DFT results

crystal, space group, system, method, result
YNbRu2, No. 225, -, r2SCAN, magnetic moment 0.00 μ_B/atom
HfMn6Sn6, No. 191, (10-10) surface plane, r2SCAN, surface energy 0.99 J/m^2
RbNaNi2Rh2AlSi3, No. 99, -, r²SCAN+rVV10, average volume per atom 18.2 Å³/atom
Pt5Al6O12, No. 189, -, r2SCAN, average volume per atom 10.7 Å³/atom
Mo4Be3B5, P63/mmc, interstitial H, LDA, E_bind (single H interstitial) -1.39 eV; relaxation volume of one H interstitial 2.7 Å^3; change in the cell's net magnetic moment due to a single hydrogen interstitial 0.00 Bohr magnetons
Hf4GaC3, No. 166, -, r2SCAN, K_0 180 GPa
MgIn2SnN4, No. 7, -, r²SCAN+rVV10, formation energy -0.36 eV atom⁻¹
Pt5Cd3, Pmmm, -, r2SCAN, G 56 GPa; elastic modulus (E) 153 GPa
GaAl3O6, No. 7, (010) surface plane, r2SCAN, surface energy 3.14 J/m^2
Zr16N17, P-3m1, -, r2SCAN, formation energy -1.85 eV atom⁻¹
Pt3Ge, R-3, -, r2SCAN, ρ 16.97 g/cm^3; formation energy ΔE_cp relative to the most competing phases 131 meV per atom; cohesive energy of the solid 5.42 eV atom⁻¹; electronic density of states at the Fermi level N(E_F) 0.60 per eV per atom
Ba4Al6O12(O2), No. 36, -, r2SCAN, hole polaron level above the VBM 2.88 eV; STH binding energy 1.49 eV; O-site self-trapped hole (STH) level above the valence band edge 2.88 eV